Y2NiZn in P4/mmm, #123
functional: DFT-LDA
min. optical phonon freq. at Γ (imag. as negative): 96.39 1/cm

HfZrIn in P4/nmm, #129, -1.2% isotropic strain within the (110) plane
functional: GGA-PBEsol
min. optical phonon freq. at Γ (imag. as negative): 68.92 1/cm

Ti3Co2Cu3 in P-62m, #189
functional: HSE
min. optical phonon freq. at Γ (imag. as negative): 110.2 1/cm

3R-TaS2, under uniaxial strain of -1% in the [0001] direction
functional: rVV10
min. optical phonon freq. at Γ (imag. as negative): 216.0 1/cm

Hf2SnSSe5 in Cm, #8, under uniaxial strain of +2% in the [010] direction
functional: vdW-DF2
min. optical phonon freq. at Γ (imag. as negative): 31.28 1/cm

Cl in P21/c, #14
functional: rVV10
min. optical phonon freq. at Γ (imag. as negative): 63.73 1/cm

Ir2ZnGe in P4/mmm
functional: HSE
min. optical phonon freq. at Γ (imag. as negative): 80.24 1/cm

Sc2Si3Ge in R-3m
functional: MACE-MPA-0 (machine-learned potential)
min. optical phonon freq. at Γ (imag. as negative): -42.47 1/cm

ZrTeS4 in P2/m, #10
functional: rev-vdW-DF2
min. optical phonon freq. at Γ (imag. as negative): 49.15 1/cm

AgAuCu2Sn8 in I4/mmm, #139
functional: SevenNet-l3i5 (machine-learned potential)
min. optical phonon freq. at Γ (imag. as negative): 22.53 1/cm

TiNbVW in F-43m, #216
functional: vdW-DF3-opt2
min. optical phonon freq. at Γ (imag. as negative): 164.6 1/cm

RbGaH in R-3m
functional: GGA-PBEsol
min. optical phonon freq. at Γ (imag. as negative): 77.36 1/cm

InAl2As2P in P3m1
functional: SevenNet-0 (machine-learned potential)
min. optical phonon freq. at Γ (imag. as negative): 54.74 1/cm

Al2AsPSe8 in P1, #1, fixed Sc2AsPSe8 cell
functional: SevenNet-0+D3(BJ) (machine-learned potential)
min. optical phonon freq. at Γ (imag. as negative): 32.00 1/cm

ScAgGa2 in Fm-3m
functional: GGA-PBEsol
min. optical phonon freq. at Γ (imag. as negative): 113.5 1/cm

Mg2SeTe in P3m1, #156
functional: r²SCAN
min. optical phonon freq. at Γ (imag. as negative): 51.10 1/cm
lattice thermal conductivity (κ_xx + κ_yy + κ_zz)/3 at room temperature: 12.65 W m⁻¹ K⁻¹
κ_lat ⊥ c at room temperature: 13.44 W m⁻¹ K⁻¹
κ_L,c(300 K): 11.07 W m⁻¹ K⁻¹
average lattice thermal conductivity of the isotopically pure crystal at room temperature: 13.39 W m⁻¹ K⁻¹